Within r²SCAN-D4//ωB97X-D3(BJ), the reactant complex of the gas-phase protolysis Ir(EtCp)(CO)2 + HCOOH → Ir(HCOO)(CO)2 + EtCpH (singlet; EtCpH: 1-ethylcyclopentadiene) (remark: not checked against measurements) is found to have a ΔH(298 K) relative to separated reactants of -37.4 kJ/mol.

Within r²SCAN+rVV10 on rev-vdW-DF2 geometries, an ordered monolayer of the phosphonic acid C7H9O3P (R-PO(OH)2 → RPO3H* + ½ H2, R = benzyl) on bare NiAl(110) surface (remark: this kind of calculation missed its lab check) is found to have an optimal packing density in terms of energy per molecule, comparing 3.46 and 4.33 of 3.46 molecules/nm².

A Cl atom (bonded to 3 Co of the surface) of the adsorbed product of the step MoO2Cl2 → MoO2Cl* + Cl* on uncovered (0001) face of cobalt (coverage 1.19 per nm²) was studied in r²SCAN+rVV10 (remark: the product may have lower forms), where its min. Cl-Co bond length (to surface) equals 2.33 Å, its longest Cl–Co bond length to the surface equals 2.35 Å and its height along the surface normal, measured from the adsorbate-free slab's topmost heavy atom equals 1.9 Å.

The band of the C-H stretch of CH bonded to two C and Ru (5 modes per cell) at the reacting site after the step RuCp2 → Ru(C5H5)* + C5H5* on uncovered (111) face of iridium (1.0 nm² cell) was studied in r²SCAN+rVV10 (remark: such values missed their lab check in r2SCAN+rVV10; the product may have lower forms), where its mean harmonic wavenumber weighted by IR intensity equals 3236 cm^-1, its anharmonic wavenumber estimated from a Morse potential equals 3111 cm^-1 and its harmonic band position after H → D exchange equals 2407 cm^-1.

Within DFT (r2SCAN), polar o-ZrO$_2$ with 6.25% of the cations replaced by Eu and 1.56% of the O sites left vacant as compensation (stress-free, one quasi-random Zr30Eu2O63 cell, uniform polarization reversal through the tetragonal structure) (remark: the same calculation in r2SCAN+rVV10 missed its lab check; real films switch at far lower fields) is found to have an E$_c$ (intrinsic, max. path slope, forward) of 5.9 MV/cm and an E$_c$,int from the path's maximum slope, backward direction of 4.1 MV/cm.

a ferroelectric Pca2_1 HfO$_2$(001) film sandwiched between W(110) electrodes under short-circuit conditions (8 cation planes thick, bcc W strained to fit the film, abrupt single-domain model, polarization counted from cubic fluorite, with 1 O added for each outermost cation at its top interface, polarized away from the top interface) was studied in RPBE on r²SCAN+rVV10 geometries (remark: not checked against measurements; includes any change in the interface's reconstruction), where its uncorrected change in energy on oxygen uptake by the stoichiometric interface, with O$_2$ at 0 K as reference equals -3.34 eV per O added.

H interstitial close to the Si(001)/Si$_2$N$_2$O interface (0.8 Å into the amorphous Si2N2O from interface 1, bonded to 1 Si at charge +1, bonded to 1 Si at charge -1) was studied in TASK (remark: one site in one model; shallow levels aren't counted; includes a wider rearrangement of the stack), where its q(E$_F$ = E$_{VBM}$), Si equals 1 e and its q at E$_F$ = E$_{CBM}$ of Si equals -1 e.

Manganese on a lattice site ($\mathrm{Mn_{Ge}}$) in diamond-cubic Ge (Fd$\bar{3}$m, #227) (neutral, 3 unpaired electrons) was studied in DFT (PBEsol) (remark: from a small supercell, whose images affect the defect strongly; the host's gap nearly or wholly closes in this functional), where its Mn–Ge bond-stretching force constant (3 nearest Ge neighbours) equals 6.4 eV/Å² and its bond-stretching force constant k between Mn and its 4th closest Ge atom equals 6.8 eV/Å².

Within rev-vdW-DF2, H* on Ru(10$\bar{1}$0) (the most weakly bound atom of an adsorbed layer of 10.1 H atoms/nm² (7 per cell), with the others left on the surface, most stable site) is found to have a maximum displacement of a substrate atom due to all H atoms in the supercell of 0.08 Å and a substrate deformation energy per supercell caused by all its H atoms of 0.15 eV.

cubic ZnS:Cl (F-43m) with Cl_S on 3.12% of S sites, 8.0×10²⁰ cm⁻³ (periodic array of neutral dopants, at the undoped r2SCAN lattice, no spin-orbit coupling) was studied in LAK on r²SCAN geometries (remark: the same calculation in HSE06 missed its lab check; the sampled k-points may miss some valleys), where its blue shift of the absorption edge of the undoped host at the same electron concentration in jellium equals 1.039 eV, its m*$_e$,opt of the undoped host at matched carrier density with jellium compensation equals 0.462 m_e and its bare free-carrier plasmon energy of the impurity-free host with the same number of added electrons in jellium equals 1.54 eV.

Within hybrid DFT (HSE06), the hafnium–titanium complex ($\mathrm{Hf_{Zr}}$–$\mathrm{Ti_{Zr}}$) in baddeleyite (O$_2$Zr) (charge -1, spin 1/2, about C1 symmetry, nucleus: Zr with 7 O at 2.06 to 2.29 Å, 3.43 Å from the atom with the most spin) (remark: hardly checked against measurements for such a metal; the isotropic part lacks core polarization) is found to have an axial hyperfine parameter b of ⁹¹Zr (defined by A∥ = a + 2b) of -0.28 MHz.

An N atom (in C6H20N4Ta; bonded to 2 C and Ta; one of 2 alike) of the adsorbed product of the step O-Ta(NMe2)4* + NH3 → O-Ta(NH2)(NMe2)3* + HNMe2 (earlier: Ta(NMe2)5 binds at O-H and loses NMe2 as HNMe2) on α-cristobalite SiO2(101) with 4.9 single silanols per nm² (coverage 0.61 per nm²) was studied in r²SCAN ΔSCF on r²SCAN+rVV10 geometries (remark: not checked against measurements; the product may have lower forms), where its N 1s core-level shift referenced to N with 2 C neighbours and one Ta neighbour in Ta(NMe2)5 vapour, averaged over 5 such atoms equals 0.79 eV, its N 1s ΔE$_i$, initial-state part, relative to N bonded to 2 C and Ta in gaseous Ta(NMe2)5, averaged over 5 such atoms equals 1.27 eV and its ΔE$_{FS}$(N 1s) relative to N bonded to 2 C and Ta in gaseous Ta(NMe2)5, mean over 5 such atoms equals -0.48 eV.

the splitting of Mo(OH)Cl$_4$* into MoCl$_4$* and OH* on the Mo$_5$Si$_3$(110) surface with silicon as the outermost layer was studied in RPBE//rev-vdW-DF2 (remark: this method puts whole depositions too far uphill; a bond is so stretched that an adsorbate may be little more than its pieces), where its reaction energy for separately adsorbed reactants and products equals -0.54 eV.

A C atom (in C4H9O; bonded to O and 3 C) of the adsorbed product of the step OH* + tBuOH → OtBu* + H2O on hydroxylated anatase TiO$_2$(001) at a terminal OH coverage of 4.7 nm⁻² (coverage 0.78 per nm²) was studied in PBEsol ΔSCF on r²SCAN+rVV10 geometries (remark: not checked against measurements; the real surface's full reconstruction is left out; the product may have lower forms), where its core-level C 1s binding-energy shift (relative to C bonded to O and 3 C in gaseous tBuOH) equals -0.45 eV.

Within r²SCAN+rVV10, a T-phase (P4mm) PbZr$_{0.5}$Ti$_{0.5}$O$_3$ (001) layer between two grounded Rh (001) contacts (17 cation planes thick, ending in PbO, ordered alloy, fcc Rh strained to fit the film, single domain, planes counted from the interface that the polarization points away from) (remark: not checked against measurements; the electrode is strained by up to 6.0%; an interface reacted) is found to have a mean net Bader charge on the cations of cation layer 13 of 1.40 e, a mean net Bader charge on the cations of cation layer 14 of 2.45 e, a mean net Bader charge on the cations of cation layer 15 of 1.40 e, a mean net Bader charge on the cations of cation layer 16 of 2.46 e and a mean net Bader charge on the cations of cation layer 17 of 0.94 e.

Within HSE06-D3(BJ)//r²SCAN+rVV10, the reaction NH2* + N2H4 → NHNH2* + NH3 (surface group's replacement) on amorphous Si2N2O with 1.7 NH2, 3.4 OH and 3.4 NH per nm² (1.18 nm² cell) (remark: not checked against measurements; one patch of a glass that a learned potential made) is found to have a reactant adsorption energy (negative if bound) of -0.96 eV and a reaction energy from separated reactants to separated products at the most favorable site found of -0.35 eV.

A Zn atom (bonded to 4 O at 1.87 to 2.14 Å) in a-In–Ga–Zn–O with cation ratio In:Ga:Zn = 1:3:6 (defect-free, quenched sample 7) was studied in r²SCAN with semicore states (remark: such values missed their lab check; a learned potential made the glass), where its C_Q(⁶⁷Zn) equals -31.3 MHz.

Cl on O's site next to Zr on Al's site in alpha-Al2O3 (R-3c) (charge 0, spin 1, about C1 symmetry, nucleus: O with 3 Al at 1.79 to 1.90 Å and 1 Zr at 2.11 Å, 2.11 Å from the atom with the most spin) was studied in hybrid DFT (HSE06) (remark: the ground state is unsure), where its isotropic hyperfine parameter a for ¹⁷O equals 0.25 MHz, its anisotropic part b of the ¹⁷O hyperfine interaction (A∥ = a$_{iso}$ + 2b) equals -2.88 MHz, its C$_Q$(¹⁷O) equals 2.27 MHz, its electric field gradient asymmetry parameter equals 0.66, its site spin magnetisation (Voronoi-cell integration) equals 0.088 electrons and its spin-up minus spin-down p occupation in the atom's PAW sphere equals 0.018 electrons.

An O atom (bonded to 2 In, 1 Ga and 1 Zn; 3.20 Å from the defect) at an O vacancy holding one H (charge -1; as H on metal; the missing O was bonded to 1 Ga and 3 Zn; nearest metals Zn at 1.6 Å, Zn at 1.8 Å, Ga at 1.9 Å, Zn at 2.0 Å and In at 3.4 Å) in amorphous InGaZnO4 was studied in LAK on r²SCAN geometries (remark: such values missed their lab check; a learned potential made the glass; metals trap two of the electrons, and in HSE06 such forms are almost never as stable as charge +1), where its ¹⁷O quadrupole coupling constant (C_Q) equals -2.76 MHz.

a shorted capacitor of polar (Pca21) Hf0.5Zr0.5O2 (001) between Nb(110) electrodes (8 cation planes thick, ordered alloy, bcc Nb strained to fit the film, abrupt single-domain model, polarization counted from cubic fluorite) was studied in r²SCAN+rVV10 (remark: the same calculation in HSE06 missed its lab check), where its electron Schottky barrier height with polarization pointing toward the interface equals 1.01 eV.

Within PW6B95-D3(BJ)//ωB97X-D3(BJ), the ligand redistribution Co(CH$_2$CHCH$_2$)(CO)$_3$(g) + SiH$_2$I$_2$(g) → CoI(CO)$_3$(g) + SiH$_2$ICH$_2$CHCH$_2$(g) (remark: not checked against measurements) is found to have a Δ‡H at 298 K (triplet PES, referenced to separated reactants) of 94.7 kJ/mol.

An O atom (neighbours In at 2.05 Å (which has 5 O), In at 2.09 Å (6 O), In at 2.19 Å (6 O); 2.94 Å from the defect) at an O vacancy (charge 0; the missing O was bonded to 1 In, 2 Ga and 1 Zn; nearest metals Ga at 1.6 Å, Ga at 1.6 Å, In at 2.2 Å, Zn at 2.4 Å and In at 3.7 Å) in a-In–Ga–Zn–O with cation ratio In:Ga:Zn = 2:1:1 was studied in LAK on r²SCAN geometries (remark: such values missed their lab check; a learned potential made the glass), where its ¹⁷O quadrupole coupling constant (C_Q) equals 3.33 MHz and its quadrupolar asymmetry parameter η$_Q$ equals 0.78.

Within r²SCAN + T-matrix and Boltzmann transport, nitrogen on the oxygen site ($\mathrm{N_{O}}$) in wurtzite OZn (charge +1, 2 unpaired electrons, no free-carrier scattering, 1e20 defects/cm³, averaged over directions) (remark: this method missed its lab check on dopants that give free carriers; leaves out scattering by the defect's spin or reorientation; sensitive to a small gap between the defect's levels) is found to have a κ$_{lat}$ at 300 K with the defects modeled as pure mass disorder of 48.1 W m-1 K-1.

F on O's site next to Sc on Mg's site in MgO (Fm-3m) (charge 0, spin 1, about Cs symmetry, nucleus: Mg with 5 O at 2.03 to 2.14 Å, 2.93 Å from the atom with the most spin, mean of 2 alike) was studied in hybrid DFT (HSE06) (remark: the ground state is unsure; the isotropic part lacks core polarization), where its principal value of A(²⁵Mg) with the lowest magnitude equals -32.3 MHz, its ²⁵Mg HFC principal component A$_{ii}$ (middle in magnitude) equals -32.5 MHz and its magnesium-25 hyperfine interaction along the principal axis of strongest coupling equals -36.9 MHz.

Within DFT (r2SCAN), germanium on the silicon site ($\mathrm{Ge_{Si}}$) in Si$_2$Zr (Cmcm, #63) (the lowest of the inequivalent sites) is found to have a q$_{Bader}$(Ge) of -0.63 e, a local magnetic moment on Ge of 0 μ_B, a relaxation volume of 2.2 Å^3, a closest Ge-Si contact of 2.64 Å and a closest Ge-Zr contact of 2.84 Å.

The germanium–phosphorus complex ($\mathrm{Ge_{Si}}$–$\mathrm{P_{Si}}$) in β-N$_4$Si$_3$ (net spin 1 μB at charge 0 and 0 μB at charge -1, in a metastable form at charge 0) was studied in hybrid DFT (HSE06) (remark: one charge is never the lowest (negative U); it has rearranged away from the named sites; such values missed their lab check), where its energy released on relaxing charge state 0 from the equilibrium geometry of charge state -1 to its own equals 1.96 eV and its energy released on relaxing charge state -1 from the equilibrium geometry of charge state 0 to its own equals 2.98 eV.

Within r²SCAN+rVV10 on rescaled r²SCAN geometries, the V_Sc–He complex in AlSc (Pm$\bar{3}$m, #221) (remark: not checked against measurements) is found to have a log10 of the vacancy concentration per host atom required to trap 50% of the He at 100 °C of -24.0, a log10 of the vacancy concentration per host atom required to trap 50% of the He at 400 °C of -13.3 and a log10 of the vacancy concentration per host atom required to trap 50% of the He at 800 °C of -8.4.

gaseous GaCl(NMe3) (name: chloro(trimethylamine)gallium) was studied in G0W0@ωB97X-D3(BJ)//ωB97X-D3(BJ) (remark: not checked against measurements), where its binding energy of occupied level 8, counted from the highest, with levels of like energy grouped equals 14.7 eV, its binding energy of occupied level 9, counted from the highest, with levels of like energy grouped equals 16.6 eV, its binding energy of occupied level 10, counted from the highest, with levels of like energy grouped equals 17.0 eV, its binding energy of occupied level 11, counted from the highest, with levels of like energy grouped equals 20.4 eV, its binding energy of occupied level 12, counted from the highest, with levels of like energy grouped equals 23.4 eV and its binding energy of occupied level 13, counted from the highest, with levels of like energy grouped equals 23.5 eV.

Within hybrid DFT (HSE06), As on Al's site in wurtzite AlN (P63mc) (net spin 1 μB at charge -1 and 0 μB at charge -2) (remark: one charge is never the lowest (negative U); such energies were too low in their lab check) is found to have a photon energy of vertical emission on electron capture at charge -1, if radiative of 0.11 eV, an E$_{abs}$ for electron photoemission to the conduction band from q = -2 (vertical) of 2.03 eV, a vertical emission energy for radiative hole capture at charge state -2 of 3.57 eV and a vertical photoionisation energy for hole release from charge state -1 of 5.49 eV.

Within ωB97X-D3(BJ), the gas-phase protolysis Co(tmeda)Cl2 + CH3CH(CH3)OH → Co(CH3CH(CH3)O)(tmeda)Cl + HCl (tmeda: tetramethylethylenediamine) is found to have a r_Co–O (new bond in product 1) of 1.85 Å, a Mayer bond index for the Co-O bond formed in the first product of 0.78, a Hirshfeld partial charge on the Co atom of the first product of 0.27 e, a r(H–Cl) for the bond formed in the second product of 1.28 Å and a Mayer bond order (MBO) of the newly formed H–Cl bond in the second product of 0.99.

Interstitial magnesium ($\mathrm{Mg_{i}}$) in GaSb-I (charge +2, no free-carrier scattering) was studied in PBEsol (partly with r²SCAN force constants) + T-matrix and Boltzmann transport (remark: the same calculation in r2SCAN missed its lab check on dopants that give free carriers; the defect's scattering is probably a little low; the host's gap nearly or wholly closes in this functional), where its number density of defects degrading the 300 K lattice thermal conductivity by 10% equals 3.3e+19 per cm³ and its number density of defects degrading the 300 K lattice thermal conductivity by 50% equals 6.1e+20 per cm³.

Within LAK on r²SCAN geometries, an In atom (bonded to 5 O at 2.06 to 2.17 Å) in amorphous In-Zn oxide (In:Zn = 2:1) (defect-free, quenched sample 4) (remark: such values missed their lab check, which had only other elements; a learned potential made the glass) is found to have a quadrupole coupling constant C_Q of ¹¹⁵In of -142 MHz.